Computed values

compound; space group; case; method; result
Cu9Si4Sr; I4/mcm; (110) slab; r2SCAN; surface energy per unit area 1.55 J m-2
chalcopyrite copper aluminium disulphide; I-42d; -; HSE06+D3; net spin moment 0.00 μ_B/atom